{"formula": "zinc indium selenide (ZnIn2Se4)", "sg": "P-42m, #111", "case": "(001)-plane biaxial strain: +2%, cell clamped out of plane", "xc": "HSE06 hybrid DFT", "mean distance to the nearest neighbour [Å]": 2.541, "shortest distance from In to its first shell of neighbours [Å]": 2.624, "longest distance from In to its first shell of neighbours [Å]": 2.624}
{"formula": "SrCuPtGa2", "sg": "I-4m2, #119", "xc": "r2SCAN meta-GGA", "energy of formation [eV per atom]": -0.60}